First-principles data

GAM predicts that nitrogen-site oxygen (ON) (next to 2 Nb and 4 Zr) in Nb₂TiZr₂N₅ in I4mm (substituted fraction x = 1/25) (remark: doubtful: it includes the strain energy of another functional's geometry) has a substitution energy of -2.56 eV. BEEF-vdW predicts that Na substituting for Cu in MgCu2O3 in Pmmn (25% Na) has a density of states within about 0.4 eV of the Fermi level of 0.327 states/eV per atom. AM05 gives a neutral native lithium interstitial (Liᵢ) in Y₂LiNaF₈ in Cmcm (24-atom supercell, elemental reference states) (remark: doubtful: it includes the strain energy of another functional's geometry) a formation energy of 1.51 eV. hybrid DFT (HSE06) gives V₂Mg₂CaO₈ in R3m (remark: doubtful: the cell and its end members may not have kept one structure) an energy of mixing from Ca3V2O8 and Mg3V2O8 in the R-3m structure of 62.16 meV/atom. hybrid DFT (HSE06) predicts that tantalum-site hafnium (HfTa) in Nb₄Ta₂Si₅ in C2/c (substituted fraction x = 1/8) (remark: doubtful: it includes the strain energy of another functional's geometry) has a substitution energy of 0.14 eV. BLYP+D3(BJ) gives LiCsTeBr₄Cl₂ in C2 a formation energy of -1.43 eV/atom. HISS predicts that the (112̄0) surface plane of ZnCdBa₂O₂S₂ in P3m1 (4.1 Å thick layer) has a calculated smallest direct gap of 3.989 eV. hybrid DFT (HSE06) gives the (11-20) surface of SrAl in R-3m (8.9 Å film) a density of states within about 0.2 eV of the Fermi level of 0.776 states/eV per atom.